the gas-phase dissociation SbCl3(PH3) → SbCl2(PH3) + Cl by r2SCAN-D4//ωB97X-D3(BJ) (remark: not checked against measurements) → D_0 3.41 eV
As(NCO)3 → As(NCO)2 + NCO (gas phase) by PBE0-D3(BJ)//ωB97X-D3(BJ) (remark: not checked against measurements) → D_0 3.24 eV
gas-phase dissociation InHEt → InEt + H by B2GP-PLYP-D3(BJ)//ωB97X-D3(BJ) (remark: not checked against measurements) → D_0 1.30 eV
reaction PH2I(g) → PHI(g) + H(g) by PBE0-D3(BJ)//ωB97X-D3(BJ) (remark: not checked against measurements) → D_0 3.12 eV
reaction SiS2(g) → SiS(g) + S(g) by ωB97M-V//ωB97X-D3(BJ) (remark: not checked against measurements) → D_0 3.39 eV
reaction (CH2SiH3)2(g) → SiH3CHCH2SiH3(g) + H(g), parent molecule: 1,4-disilabutane by CCSD(T)//ωB97X-D3(BJ) (remark: not checked against measurements) → D_0 4.03 eV
the gas-phase dissociation AuCl(CNMe) → Au(CNMe) + Cl, CNMe: methyl isocyanide by CCSD(T)//ωB97X-D3(BJ) (remark: not checked against measurements) → D_0 4.73 eV
gas-phase dissociation GeH(vinyl) → Ge(vinyl) + H by ωB97M-V//ωB97X-D3(BJ) (remark: not checked against measurements) → D_0 2.94 eV
reaction CHClI2(g) → CClI2(g) + H(g) by PBE0-D3(BJ)//ωB97X-D3(BJ) (remark: not checked against measurements) → D_0 3.70 eV
gas-phase dissociation WCl5(NHMe2) → WCl5 + HNMe2 by PBE0-D3(BJ)//ωB97X-D3(BJ) (remark: not checked against measurements) → D_0 1.32 eV
gas-phase dissociation BF3(py) → BF2(py) + F, py: pyridine by B2GP-PLYP-D3(BJ)//ωB97X-D3(BJ) (remark: not checked against measurements) → D_0 5.88 eV
reaction Ta(GeH3)Cl4(g) → Ta(GeH3)Cl3(g) + Cl(g) by ωB97M-V//ωB97X-D3(BJ) (remark: not checked against measurements) → D_0 3.78 eV
reaction ZrFCl3(g) → ZrFCl2(g) + Cl(g) by r2SCAN-D4//ωB97X-D3(BJ) (remark: not checked against measurements) → D_0 4.99 eV
reaction GeBr2I2(g) → GeBr2I(g) + I(g) by ωB97M-V//ωB97X-D3(BJ) (remark: not checked against measurements) → D_0 2.27 eV
the gas-phase dissociation Mo(CO)(N2) → Mo(CO) + N2 by ωB97M-V//ωB97X-D3(BJ) (remark: not checked against measurements; a ground state's spin is unsure) → D_0 0.67 eV
gas-phase dissociation HfF(NMe2)2 → HfF(NMe2) + NMe2 by PBE0-D3(BJ)//ωB97X-D3(BJ) (remark: not checked against measurements) → D_0 3.87 eV
the gas-phase dissociation ZrCpCl3 → ZrCl3 + Cp by r2SCAN-D4//ωB97X-D3(BJ) (remark: not checked against measurements) → D_0 4.04 eV
reaction CF3OCHF2(g) → CF3OCF2(g) + H(g), parent molecule: difluoromethyl trifluoromethyl ether by r2SCAN-D4//ωB97X-D3(BJ) (remark: not checked against measurements) → D_0 4.20 eV
gas-phase dissociation Zr(NEtMe)2 → Zr(NEtMe) + NEtMe by B2GP-PLYP-D3(BJ)//ωB97X-D3(BJ) (remark: not checked against measurements; a ground state's spin is unsure) → D_0 3.89 eV
gas-phase dissociation InMeF → InF + CH3 by PBE0-D3(BJ)//ωB97X-D3(BJ) (remark: not checked against measurements) → D_0 0.54 eV
AlH2(NH2) → AlH2 + NH2 (gas phase) by B2GP-PLYP-D3(BJ)//ωB97X-D3(BJ) (remark: not checked against measurements) → D_0 4.63 eV
gas-phase dissociation ZrCl(OEt) → Zr(OEt) + Cl by ωB97M-V//ωB97X-D3(BJ) (remark: not checked against measurements; a ground state's spin is unsure) → D_0 5.08 eV
reaction SF2Br(g) → SF2(g) + Br(g) by PBE0-D3(BJ)//ωB97X-D3(BJ) (remark: not checked against measurements) → D_0 0.82 eV
the gas-phase dissociation Sn(OAc)2 → Sn(OAc) + OAc by r2SCAN-D4//ωB97X-D3(BJ) (remark: not checked against measurements) → D_0 3.90 eV
the gas-phase dissociation C2H3 → CH2 + CH, parent molecule: vinyl radical by ωB97M-V//ωB97X-D3(BJ) (remark: not checked against measurements) → D_0 7.05 eV
the gas-phase dissociation GeF(NH2)3 → GeF(NH2)2 + NH2 by ωB97M-V//ωB97X-D3(BJ) (remark: not checked against measurements) → D_0 3.79 eV
reaction ZrCl3(NC4H8)(g) → ZrCl2(NC4H8)(g) + Cl(g), ligand: pyrrolidino by PBE0-D3(BJ)//ωB97X-D3(BJ) (remark: not checked against measurements) → D_0 4.98 eV
bond breaking in a free HI molecule to give neutral I and H atoms by CCSD(T)//ωB97X-D3(BJ) (remark: not checked against measurements) → D_0 2.96 eV
gas-phase dissociation In(allyl)2 → In(allyl) + allyl by ωB97M-V//ωB97X-D3(BJ) (remark: not checked against measurements; a structure keeps a stray imaginary mode) → D_0 0.30 eV
reaction AlH(CF3)(g) → Al(CF3)(g) + H(g) by B2GP-PLYP-D3(BJ)//ωB97X-D3(BJ) (remark: not checked against measurements) → D_0 1.83 eV
gas-phase dissociation GaH3(thf) → GaH3 + THF, thf: tetrahydrofuran by CCSD(T)//ωB97X-D3(BJ) (remark: not checked against measurements) → D_0 0.77 eV
gas-phase dissociation Ge(OH)(dmamp) → Ge(OH) + dmamp, dmamp: 1-dimethylamino-2-methyl-2-propoxo by ωB97M-V//ωB97X-D3(BJ) (remark: not checked against measurements) → D_0 4.49 eV